Crystal	Space group	Case	Functional	Remark	Result
MgYPt4Al2	R-3m, #166	-	PET-OMat-S (machine-learned potential)	-	polycrystalline shear modulus in the Voigt-Reuss-Hill approximation 46.18 GPa; Hill Young's modulus E_H 123.3 GPa; C11 217.4 GPa; C12 115.3 GPa; C13 91.15 GPa; C33 136.2 GPa
La3CoGa3Ge2(10-10) surface	P-62m, #189	t_film = 18.6 Å	DFT-r2SCAN	-	D(E) averaged from about 0.2 eV below to about 0.2 eV above E_F 0.360 states/eV per atom; spin polarisation of the electronic states near the Fermi level 24.25 %; largest atomic spin magnetic moment 0.988 Bohr magnetons
Sr5Sn2	-	(001) film, about 8 Å thick, with Pb for the outermost Sn	DFT-r2SCAN	-	E_vac − E_CBM 2.80 eV
Al3GaP4S12Se4	P1	-	DFT-r2SCAN	-	electron band mass 0.83 mₑ
FeCo5	-	(010)-cut slab, ~10 Å thick, outermost Co replaced by Pt	DFT-r2SCAN	-	D(E) averaged from about 0.2 eV below to about 0.2 eV above E_F 0.655 states/eV per atom; spin polarisation of the electronic states near the Fermi level -46.16 %; largest atomic spin magnetic moment 3.154 Bohr magnetons
Hf2PdSi2	P4/mbm, #127	titanium dopant on a hafnium site, site fraction 1/12	PET-OMAD-S (machine-learned potential)	-	substitutional energy 0.18 eV
Ca3Al2Si2(010) surface	Immm, #71	t_film = 4.5 Å	CHGNet 0.3.0 (machine-learned potential)	-	surface energy 0.53 J/m^2
KH2N	P2_12_12, #18	neutral native nitrogen interstitial, relative to the pure elements, supercell of 32 atoms	PET-OMat-S (machine-learned potential)	doubtful: it relaxed to a cell whose proportions differ from the given one's by over 8%	E_f 1.50 eV
RuIr3Co	C2/m, #12	-	DFT (LDA)	-	D(E) averaged from about 0.2 eV below to about 0.2 eV above E_F 1.089 states/eV per atom; spin polarisation of the electronic states near the Fermi level -4.11 %; largest atomic spin magnetic moment 1.313 Bohr magnetons
AgAlSiSe4	I-4	-	r2SCAN+D3(BJ)	-	electron band mass 0.23 mₑ
SrAg2GeS4	I222, #23	sodium dopant on a silver site, site fraction 1/8	SG4	-	substitutional energy -1.50 eV
RuNi2Pt2Pd	I-4m2, #119	-	DFT-r2SCAN	doubtful	polycrystalline shear modulus in the Voigt-Reuss-Hill approximation 90.57 GPa; Hill Young's modulus E_H 240.2 GPa; max. Γ phonon freq. (computed cell) 236.5 cm⁻¹; ν_VRH 0.326; polycrystalline longitudinal sound velocity 4.889 km/s; polycrystalline shear wave velocity 2.483 km/s